Computed values

compound  system  theory  remark  bulk energy difference ΔE, parent phase minus monoclinic (P21/c) phase [meV per cation]
isolated HfO$_{2}$(101) slab of 6 cation layers cleaved from the bulk polar orthorhombic Pmn21 phase  indexed on a 3.4 × 5.1 × 3.8 Å cell, with 1 H2O taken up on each face per 26 Å² cell, faces named by its polarization as cut  r²SCAN+rVV10  not checked against measurements  109.9